First-principles data

At the PBEsol ΔSCF on r2SCAN+rVV10 geometries level, a surface Ge atom (bonded to 3 Ge, and to In of the adsorbate; 0.3 Å below the adsorbate-free surface's top heavy atom; one of 2 alike) beside the adsorbed product of the step InMe2* → InMe* + Me* (earlier: InMe3 dissociates at its bond to Me) on bare (100)-oriented germanium surface with asymmetric dimers in a primitive (2×2) pattern (at a coverage of 0.78/nm²) (remark: its lab check passed, but had no case like this; a 3p hole stands in for the 3d one; the product may have lower forms) shows a core-level Ge 3d5/2 binding energy (from the vacuum level of the adsorbate-free surface, calibrated to one measured line) of 33.56 eV and a core-level Ge 3d5/2 binding-energy shift (relative to the substrate's own line) of -0.27 eV. According to HSE06 ΔSCF on r2SCAN+rVV10 geometries, a surface Ge atom (bonded to 2 Si and Ge, and to C of the adsorbate; 1.9 Å below the adsorbate-free surface's top heavy atom) beside reacted ZnEt2 (split into C2H5ClZn (with Cl from the slab, on Cl) and C2H5 (on Ge)) on (2×1)-reconstructed Si0.5Ge0.5(100) with each dimer atom capped by a single Cl (at a coverage of 0.82/nm²) (remark: its lab check passed, but had no case like this; one random arrangement of the alloy; a 3p hole stands in for the 3d one; other products may be lower) has a core-level Ge 3d5/2 binding energy (from the vacuum level of the adsorbate-free surface, calibrated to one measured line) of 35.11 eV and a core-level Ge 3d5/2 binding-energy shift (relative to the substrate's own line) of 0.00 eV.